Simulation summary

* gas-phase reaction SnHCl3 → SnCl3 + H: PBE0-D3(BJ) bond dissociation energy at 298 K (as an enthalpy) 277.4 kJ/mol, entropy change of the reaction at 298 K and 1 bar 119 J/(mol K)
* gas-phase reaction Sn(NMe2)3(OH) → Sn(NMe2)2(OH) + NMe2: ωB97M(2)//PBE0-D3(BJ) (remark: not checked against measurements) bond dissociation energy at 298 K (as an enthalpy) 244.4 kJ/mol
* gas-phase reaction YF3 → YF2 + F: PBE0-D3(BJ) (remark: not checked against measurements) bond dissociation energy at 298 K (as an enthalpy) 631.8 kJ/mol, entropy change of the reaction at 298 K and 1 bar 135 J/(mol K)
* gas-phase reaction Fe(chd)(CO)3 → Fe(chd)(CO)2 + CO, chd: 1,3-cyclohexadiene: PBE0-D3(BJ) (remark: this method missed its lab check; a ground state's spin is unsure) bond dissociation energy at 298 K (as an enthalpy) 199.2 kJ/mol, entropy change of the reaction at 298 K and 1 bar 166 J/(mol K)
* gas-phase reaction Mg(triaz)2 → Mg(triaz) + triaz, triaz: 1,3-diisopropyltriazenido: r2SCAN-D4//PBE0-D3(BJ) (remark: not checked against measurements) bond dissociation energy at 298 K (as an enthalpy) 393.1 kJ/mol
* gas-phase reaction WO2(OMe)2 → WO2(OMe) + OMe: r2SCAN-D4//PBE0-D3(BJ) (remark: not checked against measurements) bond dissociation energy at 298 K (as an enthalpy) 433.0 kJ/mol
* gas-phase reaction Zr(NH2)2(NMe2)2 → Zr(NH2)(NMe2)2 + NH2: ωB97M(2)//PBE0-D3(BJ) (remark: not checked against measurements) bond dissociation energy at 298 K (as an enthalpy) 415.4 kJ/mol
* gas-phase reaction BiCl2(OMe) → BiCl2 + OMe: ωB97M(2)//PBE0-D3(BJ) (remark: not checked against measurements) bond dissociation energy at 298 K (as an enthalpy) 260.7 kJ/mol